Calculated properties

Compound; Space group; Case; Functional; Remark; Result
K₃Mn₄F₁₂; Im3̄m; -; r2SCAN+U; -; "average K Bader charge 0.90 e; average Mn Bader charge 1.76 e; average F Bader charge -0.81 e"
Tl₂Y₄Cu₄S₉; C2/m; -; DFT (r2SCAN); -; heat of formation -1.46 eV/atom
K2Pa2UTe6; C2/m; -; hybrid DFT (HSE06); -; calculated VBM–CBM gap 0.00 eV
Ba₃Mg₂Bi₂Sb₂; C2/m; -; r2SCAN+rVV10; -; mean atomic volume 36.0 Å³/atom
RbBeP; C2/m; -; r2SCAN+rVV10; -; "conduction-band density-of-states effective mass 3.8 m0; effective density of states for electrons at T = 300 K 1.8e+20 per cm³; E_CB2 − E_CB1 0.15 eV; hole effective mass 0.54 m0; hole density-of-states effective mass 4.8 m0; N_V (300 K) 2.6e+20 per cm³"
MgTiRhZn; P4mm; -; DFT (r2SCAN); -; (ρλ)_max (worst transport axis) 18.8 ×10⁻¹⁶ Ω m²
La₅Rh₂Sn; I4/mcm; 119Sn nuclear gamma resonance (NGR) spectrum; DFT (r2SCAN); -; "Sn Mössbauer isomer shift with respect to CaSnO₃ or SnO₂ 1.82 mm/s; quadrupole splitting (QS) at the Sn site 0.28 mm/s; main component V_zz of the EFG tensor at Sn -3.41 ×10²¹ V/m²; EFG asymmetry parameter η at the Sn site 0.00"
Mo₄FeB₃; I4/mcm; -; DFT (r2SCAN); -; "orbital-resolved DOS at E_F for Mo 4d (eV⁻¹ per Mo atom) 0.67; orbital-resolved DOS at E_F for Fe 3d (eV⁻¹ per Fe atom) 0.59; orbital-resolved DOS at E_F for B 2p (eV⁻¹ per B atom) 0.11"
Y₆Sc₂Al; P4₂/mnm; -; DFT (r2SCAN); -; "intraband plasma frequency 1.41 eV; rms electron group velocity at E_F 1.51 ×10⁵ m/s; ρ_0λ product 40.6 ×10⁻¹⁶ Ω m²; ħω_p,min 1.02 eV; max. plasma freq. 1.96 eV; product of bulk resistivity and mean free path (ρ_0λ) along the optimal axis 22.1 ×10⁻¹⁶ Ω m²"
Sc₃O; R3̄c; -; DFT (r2SCAN); -; "fractional change in magnetic moment per fractional change in volume 0.10; bulk modulus −V(∂P/∂V) 92.8 GPa"
Ni₃PdAl₄; P4/mmm; -; DFT (r2SCAN); -; "hyperbolic window width 0.00 eV; avg. Im ε_inter for λ from 800 to 2500 nm 4.8"
Ag2PdCr2O6; C2/m; -; r2SCAN+U; -; "shear modulus 30.1 GPa; E 83.6 GPa; Poisson ratio (ν) 0.39; mass per unit volume 6.04 g/cm3; bulk modulus −V(∂P/∂V) 121 GPa; universal elastic anisotropy index 16"
PbBiIO₆; P312; -; hybrid DFT (HSE06); -; "calculated min. direct gap 3.22 eV; calculated E_g (with SOC) 2.64 eV; calculated spin-orbit-corrected direct band-gap energy 2.83 eV"
Ca₅Ni; Pnma; -; DFT (r2SCAN); -; first-neighbor distance r(Ca–Ni) 2.83 angstrom
LaSc₂S₃; P3̄m1; -; DFT (r2SCAN); -; "unscreened Drude ħω_p 5.34 eV; lowest bare plasma energy over all polarisations 5.20 eV; lowest volume plasmon energy E_p 2.60 eV; width of the transparent region above the plasmon frequency 0.00 eV; negative of the ratio of the real to the imaginary part of the permittivity at 633 nm 2.5; fraction of incident sunlight absorbed by an opaque specimen 32 %"
K₃TiBr₆; P2₁/c; -; r2SCAN+U+rVV10; -; electron band mass 22.00 m0
CsLuZnS₃; Cmcm; -; r2SCAN+rVV10; -; "conduction-band density-of-states effective mass 0.81 m0; effective density of states for electrons at T = 300 K 1.8e+19 per cm³; E_CB2 − E_CB1 0.33 eV; hole effective mass 0.83 m0; hole density-of-states effective mass 1.5 m0; N_V (300 K) 4.5e+19 per cm³"
RbAlF₄; P4/mbm; -; hybrid DFT (HSE06); -; "calculated min. direct gap 9.66 eV; calculated E_g (with SOC) 9.52 eV"
Ba₂Co₄Ge₃As; Amm2; -; DFT (r2SCAN); -; "Ba 5p PDOS per atom integrated over occupied states 6.0; occupied Ba 5p band center relative to the Fermi level -13.87 eV; Co 3d PDOS per atom integrated over occupied states 7.9; occupied Co 3d band center relative to the Fermi level -2.30 eV; Ge 4s PDOS per atom integrated over occupied states 1.6; occupied Ge 4s band center relative to the Fermi level -8.88 eV"
rock-salt CaO; -; -; DFT (r2SCAN); -; "conduction-band density-of-states effective mass 1.3 m0; effective density of states for electrons at T = 300 K 3.9e+19 per cm³; E_CB2 − E_CB1 4.41 eV; hole effective mass 1.4 m0; hole density-of-states effective mass 3.4 m0; N_V (300 K) 1.6e+20 per cm³"
NbV₂Al; P4/mmm; -; DFT (r2SCAN); -; heat of formation -0.26 eV/atom
BaNi3Sn2; P63/mmc; 119Sn Mössbauer spectrum; DFT (r2SCAN); -; "Sn Mössbauer isomer shift with respect to CaSnO₃ or SnO₂ 1.81 mm/s; quadrupole splitting (QS) at the Sn site 0.18 mm/s; main component V_zz of the EFG tensor at Sn -2.23 ×10²¹ V/m²; EFG asymmetry parameter η at the Sn site 0.00"
La₈Ir₃Pt₂; P1̄; -; DFT (r2SCAN); metallic, and in good metals electrons carry most of the heat; "bulk-to-shear modulus ratio 3.44; longitudinal speed of sound 2.36 km/s; transverse speed of sound 1.08 km/s; average sound speed v_avg 1.22 km/s; Debye temperature 116 K; minimum lattice thermal conductivity 0.26 W/(m·K)"
Sr₂LaGa₁₁O₂₀; Cm; -; hybrid DFT (HSE06); -; calculated VBM–CBM gap 4.56 eV